Q: What does DFT-HSE06 give for monoclinic ordered Cs0.5Rb0.5VO3 [C2/c]?
A: The calculated band gap is 4.51 eV.

Q: What does DFT-r2SCAN give for hexagonal Ti4AuGaC2 [P-6m2]?
A: The calculated band gap is 0.00 eV.

Q: What does DFT-r2SCAN give for tetragonal NiPd9In2 [P4/mmm]?
A: The calculated band gap is 0.00 eV.

Task: estimate the DFT-r2SCAN result for Hf2PdZn6 [P-3m1].
Answer: calculated band gap 0.00 eV

Task: estimate the GW (G0W0 from r2SCAN) result for orthorhombic MnSO4 [Cmcm].
Answer: calculated band gap 7.10 eV

Q: What does DFT-HSE06 give for HgCdSnSe4 [I-4]?
A: The calculated band gap is 1.28 eV.

Q: What does DFT-r2SCAN give for tetragonal NaZn(OH)3 [P42bc]?
A: The calculated band gap is 3.88 eV.

Q: What does DFT-r2SCAN give for Mg2Ni3Ga4 [Fmmm]?
A: The calculated band gap is 0.00 eV.